HSE06 hybrid DFT gives the La–Cu complex (La_{Hf}–Cu_{i}) in monoclinic HfO2 in P2_1/c (charge +1, spin 1/2, about C1 symmetry, nucleus: Hf with 7 O at 2.05 to 2.23 Å and 1 Cu at 2.56 Å, 2.56 Å from the atom with the most spin) (remark: hardly checked against measurements for such a metal; the isotropic part lacks core polarization) a Hf-177 isotropic HFCC of -5.51 MHz and a ¹⁷⁷Hf anisotropic hyperfine parameter b (A∥ = a + 2b) of -0.28 MHz.